When a neutral vacancy on the selenium sublattice ($\mathrm{V_{Se}}$) (4-fold site) in Co$_{4}$PdSe$_{8}$ (I-4m2, no. 119) (supercell size: 26 atoms, reference: pure elements) is calculated with r2SCAN, the formation energy is 2.17 eV.

When neutral interstitial yttrium ($\mathrm{Y_{i}}$) in FrY$_{2}$F$_{7}$ (Cmmm, no. 65) (supercell size: 30 atoms, reference: pure elements) is calculated with MS-PBEl (remark: doubtful: it includes the strain energy of another functional's geometry), the formation energy is 4.86 eV.

We ran PBEsol on neutral antisite palladium on the chromium sublattice ($\mathrm{Pd_{Cr}}$) in CrPd$_{9}$Cu$_{2}$ (P4/mmm, no. 123) (supercell size: 48 atoms, reference: pure elements) (remark: not the ground state) and found that its formation energy is 0.16 eV.

We ran MS0 on a neutral Pd interstitial in Pd3AuSn2Sb6 (R-3) (24-atom cell, from the pure elements) (remark: doubtful: it includes the strain energy of another functional's geometry) and found that its formation energy is 0.22 eV.